Calculated properties

formula; symmetry; case; theory; remark; result
Ag9Cu; P4/m; (110) surface, 13.5 Å film; HISS; -; D(E) averaged from about 0.2 eV below to about 0.2 eV above E_F 0.239 states/eV per atom
cadmium mercury oxide (Cd2HgO3); Cc, No. 9; -; HSE06+D3(BJ); doubtful: it includes the strain energy of another functional's geometry; energy relative to the composition-weighted average of HgO and CdO in their C2/c forms 31.93 meV/atom